Calculated properties

When the Ga_In⁰ defect (site 3 of 3) in ordered In0.375Ga0.625As (Pm, #6) (32-atom host supercell) is calculated with r2SCANh, the computed width of the largest electronic gap close to EF is 0.777 eV and the computed HOMO-LUMO gap is 0.777 eV.

We ran mBEEF on Ti4MnSe8 (R-3m, #166) and found that its highest spin magnetic moment among all atomic sites is 4.392 Bohr magnetons.